## reaction Ir(C2H4)2(Cp)* → Ir(C2H4)(Cp)* + C2H4* on Ir(111) precovered with 1.9 (Cp) per nm², periodic surface cell of 1.61 square nanometres
rev-vdW-DF2 results
remark: the layer has a lower arrangement that the search missed; the barrier may be too high, as the path starts above the reactants' lowest state
d(Ir–C) at the transition state for the bond being cleaved: 2.34 angstrom
rigid-slab imaginary frequency at the first-order saddle point, given as a positive number: 80 cm-1
q$_{ads}$(TS), net Bader charge: 0.35 e
ΔZPE‡ (forward): -0.10 eV